ωB97X-D3(BJ) run on gaseous Mo(CO)2⁺, sextet, cation of: dicarbonylmolybdenum finished: centre-to-ligand Mo–C distance = 2.253 Å, carbon–molybdenum–carbon angle = 180 °
ωB97X-D3(BJ) run on product complex of the gas-phase protolysis MoCp(CO)2(NO) + HCl → MoCl(CO)2(NO) + CpH, singlet finished: r(Mo–C) of the scissile bond = 2.44 Å, bond order (Mayer) of the Mo–C bond broken on going from reactants to products = 0.79, r(H–Cl) of the scissile bond = 4.93 Å, bond order (Mayer) of the H–Cl bond broken on going from reactants to products = 0.00, Mo–Cl separation for the bond created by the reaction = 2.39 Å, Mayer bond order of the new Mo–Cl bond made by the reaction = 0.83
ωB97X-D3(BJ) run on gas-phase ligand-exchange reaction MoOF4 + Al(CH3)3 → MoO(CH3)F3 + Al(CH3)2F finished: r_Mo–C (new bond in product 1) = 2.11 Å, Mayer bond order of the first product's new molybdenum–carbon bond = 1.09, Hirshfeld charge of Mo in the first product = 1.04 e, length of the newly formed Al–F bond in the second product = 1.67 Å, Mayer bond order (MBO) of the newly formed Al–F bond in the second product = 1.06, Hirshfeld charge on Al in the second product = 0.65 e
ωB97X-D3(BJ) run on gaseous MoMe2, name: dimethylmolybdenum finished: centre-to-ligand Mo–C distance = 2.107 Å, carbon–molybdenum–carbon angle = 117 °
ωB97X-D3(BJ) run on the reactant complex of the gas-phase ligand exchange Mo(CH2CHCH2)Cp(CO)2 + AlCl3 → MoCpCl(CO)2 + Al(CH2CHCH2)Cl2, singlet finished: r(Mo–C) of the scissile bond = 2.20 Å, bond order (Mayer) of the Mo–C bond broken on going from reactants to products = 1.97, r(Al–Cl) of the scissile bond = 2.13 Å, bond order (Mayer) of the Al–Cl bond broken on going from reactants to products = 1.07, Mo–Cl separation for the bond created by the reaction = 4.36 Å, Mayer bond order of the new Mo–Cl bond made by the reaction = 0.00
ωB97X-D3(BJ) run on gaseous MoMeCl5⁺, doublet, rearranged, cation of: pentachloro(methyl)molybdenum finished: Mo–C distance = 3.600 Å, d_min(Mo–Cl) = 2.178 Å
ωB97X-D3(BJ) run on gas-phase protolysis MoH2Cp2 + HCOOH → MoH2(HCOO)Cp + CpH finished: reacting Mo-C bond length in reactant 1 = 2.22 Å, Mayer bond order in reactant 1 of the Mo–C bond involved in the reaction = 2.41, Hirshfeld atomic charge on molybdenum in reactant 1 = 0.35 e, second reactant's reacting H–O bond length = 0.97 Å, Mayer bond order in reactant 2 of the H–O bond involved in the reaction = 0.95
ωB97X-D3(BJ) run on reactant complex of the gas-phase reaction Mo(MeCp)(CO)2(NO) + C6H5OH → Mo(OC6H5)(CO)2(NO) + MeCpH, singlet; second reactant: a molecular model of a phenolic hydroxyl; surface modeled: an oxidised carbon mask, or a resist; MeCpH: 1-methylcyclopentadiene finished: r(Mo–C) of the scissile bond = 2.33 Å, bond order (Mayer) of the Mo–C bond broken on going from reactants to products = 1.79, r(H–O) of the scissile bond = 0.97 Å, bond order (Mayer) of the H–O bond broken on going from reactants to products = 0.94, Mo–O separation for the bond created by the reaction = 4.47 Å, Mayer bond order of the new Mo–O bond made by the reaction = 0.00
ωB97X-D3(BJ) run on transition state of the gas-phase silylation Mo(CH2CHCH2)Cp(CO)2 + Si2H6 → Mo(SiH3)Cp(CO)2 + SiH3CH2CHCH2, singlet path finished: Mo-C distance (breaking bond) = 2.38 Å, Mo-C Mayer bond order (breaking bond) = 0.85, Si–Si distance of the bond being broken = 2.75 Å, breaking-bond Si-Si bond order (Mayer) = 0.27, d(Mo–Si) of the forming bond = 2.45 Å, MBO(Mo···Si) for the bond being formed = 0.89
ωB97X-D3(BJ) run on gas-phase silylation Mo(CH2CHCH2)Cp(CO)2 + Si2H6 → Mo(SiH3)Cp(CO)2 + SiH3CH2CHCH2 finished: reacting Mo-C bond length in reactant 1 = 2.20 Å, Mayer bond order in reactant 1 of the Mo–C bond involved in the reaction = 1.98, Hirshfeld atomic charge on molybdenum in reactant 1 = 0.38 e, length of the reacting Si–Si bond in the second reactant = 2.33 Å, Si-Si Mayer bond order (reacting bond, second reactant) = 0.95, Hirshfeld partial charge on Si at the reaction site of the second reactant = 0.2 e
ωB97X-D3(BJ) run on gaseous MoCpBr⁺, quartet, cation of: bromo(cyclopentadienyl)molybdenum finished: centre-to-ligand Mo–C distance = 2.286 Å, Mo–Br distance = 2.357 Å, Br–Mo–Cp(centroid) angle = 179 °
ωB97X-D3(BJ) run on gaseous Mo(CO)2(PF3)⁺, doublet, cation of: dicarbonyl(trifluorophosphine)molybdenum finished: centre-to-ligand Mo–C distance = 1.984 Å, Mo–P distance = 2.278 Å, carbon–molybdenum–carbon angle = 95 °, angle between the Mo–C and Mo–P bonds = 81 °
ωB97X-V run on initial complex of MoF5 with Al(CH3)2Cl on the gas-phase ligand-exchange pathway to MoClF4 + Al(CH3)2F, doublet finished: molybdenum–carbon interatomic distance for the additional bond joining the reactants = 2.14 Å, MBO of the extra Mo–C bond between the two reactants = 1.06, overall charge on the first reactant's atoms by Hirshfeld (stockholder) partitioning = -0.21 e, Nα − Nβ on the first reactant fragment = 1.00
ωB97X-D3(BJ) run on intermediate of the gas-phase silylation Mo(CH2CHCH2)Cp(CO)2 + Si2H6 → Mo(SiH3)Cp(CO)2 + SiH3CH2CHCH2, singlet, whose only reacting bonds are the old Mo-C and the new Mo-Si, off the path finished: r(Mo–C) of the scissile bond = 2.31 Å, bond order (Mayer) of the Mo–C bond broken on going from reactants to products = 0.91, scissile Si–Si bond distance = 2.84 Å, bond order (Mayer) of the cleaving Si–Si bond = 0.21, Mo–Si separation for the bond created by the reaction = 2.56 Å, Mayer bond order of the new Mo–Si bond made by the reaction = 0.79
ωB97X-D3(BJ) run on the transition state of the gas-phase reaction MoH2Cp2 + Si(OH)(NH2)3 → MoH2(OSi(NH2)3)Cp + CpH, singlet path; second reactant: a molecular model of a silanol on nitride; surface modeled: silicon nitride finished: Mo-C distance (breaking bond) = 2.17 Å, Mo-C Mayer bond order (breaking bond) = 1.96, H-O distance (breaking bond) = 1.26 Å, H-O Mayer bond order (breaking bond) = 0.34, d(Mo–O) of the forming bond = 2.11 Å, MBO(Mo···O) for the bond being formed = 0.45
ωB97X-D3(BJ) run on an intermediate of the gas-phase ligand exchange MoCp(CO)2(NO) + AlCl3 → MoCl(CO)2(NO) + AlCpCl2, singlet, with both the old and the new bonds finished: r(Mo–C) of the scissile bond = 2.58 Å, bond order (Mayer) of the Mo–C bond broken on going from reactants to products = 0.63, r(Al–Cl) of the scissile bond = 2.20 Å, bond order (Mayer) of the Al–Cl bond broken on going from reactants to products = 0.80, Mo–Cl separation for the bond created by the reaction = 2.56 Å, Mayer bond order of the new Mo–Cl bond made by the reaction = 0.47